Computed values

GaN(0001) with NH2 and NH3 coadsorbed in a 3:1 ratio and occupying all top-layer Ga sites, band of the torsion of NH2 bonded to Ga (the 4th highest in wavenumber of 4 such; 2 modes per cell), 1.0 nm² surface cell by r²SCAN+rVV10 (remark: not checked against measurements; the slab has an unscreened polarization field; less sure, as it couples to atoms that were held) -> infrared intensity (per cell, field normal to the surface) 0.0 km/mol
diamond-cubic Ge (Fd-3m), Al on Ge's site next to P on Ge's site, at the measured lattice, charge 0, atom: Ge with 3 Ge at 2.44 to 2.45 Å and 1 Al at 2.45 Å, 2.5 Å from the defect by r²SCAN ΔSCF (remark: such values missed their lab check; one k-point can split like atoms by about 0.3 eV) -> core-level Ge 2p binding-energy shift (relative to the perfect crystal) -0.38 eV, initial-state part of the Ge 2p shift (relative to the perfect crystal) -0.37 eV, final-state (screening) part of the Ge 2p shift (relative to the perfect crystal) -0.01 eV